| Formula | Symmetry | Case | Theory | Remark | Result |
|---|---|---|---|---|---|
| MgGe2O5 | C2/c | Al substituting for Ge (4-fold site), 1 in 8 | DFT-LDA | doubtful | cell spin magnetic moment 0.347 Bohr magnetons; maximum atom-resolved spin moment 0.074 Bohr magnetons |
| stannite-type CoCu2Se4Sn | - | substitutional vanadium impurity at the Sn site, 1 in every 4 substituted | PBEsol+SOC | doubtful: the moment doesn't fit the electron count, so bands are partly filled on this k-mesh | cell spin magnetic moment 1.243 Bohr magnetons; maximum atom-resolved spin moment 2.005 Bohr magnetons; largest orbital moment magnitude on any atom 0.179 Bohr magnetons |